First-principles data

beta-gallium oxide, Au replacing Ga, on the Ga site with 6 O neighbours at a mean 2.00 Å, net spin 1 μB at charge +1 and 0 μB at charge 0 / r²SCAN (remark: such energies were too low in their lab check) / vertical optical emission energy, conduction band to defect, charge +1 before capture 0.54 eV / vertical excitation energy from the defect level to the CBM, initial charge state 0 2.62 eV